Calculated properties

r2SCAN+rVV10 predicts that monoclinic Ba2ZnBiP (space group P21/m, monoclinic) has an average Bader charge of Ba of 1.33 e, an average Bader charge of Zn of 0.13 e, an average Bader charge of Bi of -1.23 e and an average Bader charge of P of -1.55 e.
r²SCAN gives tetragonal TaPd14Cu (space group P4/mmm, tetragonal) an average Bader charge of Ta of 1.69 e, an average Bader charge of Pd of -0.14 e and an average Bader charge of Cu of 0.32 e.
r²SCAN predicts that orthorhombic AuGa (space group Pnma, orthorhombic) has an average Bader charge of Au of -0.66 e and an average Bader charge of Ga of 0.66 e.
r²SCAN predicts that monoclinic CrAu8Al2 (space group C2/m, monoclinic) has an average Bader charge of Cr of 0.99 e, an average Bader charge of Au of -0.61 e and an average Bader charge of Al of 1.93 e.
r²SCAN predicts that tetragonal Zr3VRu4 (space group P4/mmm, tetragonal) has an average Bader charge of Zr of 1.55 e, an average Bader charge of V of 1.06 e and an average Bader charge of Ru of -1.43 e.
r2SCAN+rVV10 predicts that triclinic CaSb6S8I4 (space group P-1, triclinic) has an average Bader charge of Ca of 1.54 e, an average Bader charge of Sb of 1.22 e, an average Bader charge of S of -0.89 e and an average Bader charge of I of -0.44 e.
r²SCAN gives orthorhombic Cu2PdSn (space group Pmmn, orthorhombic) an average Bader charge of Cu of 0.03 e, an average Bader charge of Pd of -0.55 e and an average Bader charge of Sn of 0.48 e.
r²SCAN predicts that tetragonal Pd4PtSb2 (space group P4/mmm, tetragonal) has an average Bader charge of Pd of -0.19 e, an average Bader charge of Pt of -0.55 e and an average Bader charge of Sb of 0.65 e.
r2SCAN+U predicts that Ca3Mn(SO4)2(OH)6·3H2O (space group P63/mmc) has an average Bader charge of Ca of 1.68 e, an average Bader charge of Mn of 2.05 e, an average Bader charge of H of 0.62 e, an average Bader charge of S of 4.11 e and an average Bader charge of O of -1.34 e.
r2SCAN+rVV10 gives TlNdSiS4 (space group P21/m) an average Bader charge of Tl of 0.70 e, an average Bader charge of Nd of 1.98 e, an average Bader charge of Si of 2.70 e and an average Bader charge of S of -1.35 e.
r²SCAN predicts that tetragonal La2Pt4SnSb3 (space group P-4m2, tetragonal) has an average Bader charge of La of 1.65 e, an average Bader charge of Pt of -1.17 e, an average Bader charge of Sn of 0.53 e and an average Bader charge of Sb of 0.29 e.
r²SCAN predicts that orthorhombic GdMnB4 (space group Pbam, orthorhombic) has an average Bader charge of Gd of 1.60 e, an average Bader charge of Mn of 0.71 e and an average Bader charge of B of -0.58 e.
r²SCAN gives tetragonal Pd15PtIn4 (space group P4/mmm, tetragonal) an average Bader charge of Pd of -0.21 e, an average Bader charge of Pt of -0.24 e and an average Bader charge of In of 0.86 e.
r²SCAN gives Na2U2SiO8F2 (space group I41/amd) an average Bader charge of Na of 0.92 e, an average Bader charge of U of 3.12 e, an average Bader charge of Si of 3.32 e, an average Bader charge of O of -1.23 e and an average Bader charge of F of -0.77 e.
r²SCAN predicts that cubic Rh2CrGe (space group Fm-3m, cubic) has an average Bader charge of Rh of -0.62 e, an average Bader charge of Cr of 0.95 e and an average Bader charge of Ge of 0.29 e.
r2SCAN+rVV10 predicts that orthorhombic La4As2TeS (space group Imma, orthorhombic) has an average Bader charge of La of 1.61 e, an average Bader charge of As of -1.79 e, an average Bader charge of Te of -1.37 e and an average Bader charge of S of -1.49 e.